Computed values

V7Cu [I4/mmm] was studied in PBEsol+DMFT, where its largest lasting magnetic moment of any d shell in the paramagnetic regime equals 0.311 Bohr magnetons, its largest instantaneous d-electron local moment equals 1.945 Bohr magnetons and its QP mass enhancement equals 1.340.

Within PBEsol+DMFT, MgMnRu2 [R-3m] (-1.5% biaxial strain in the (0001) plane) is found to have a largest lasting magnetic moment of any d shell in the paramagnetic regime of 2.605 Bohr magnetons and a largest instantaneous d-electron local moment of 3.028 Bohr magnetons.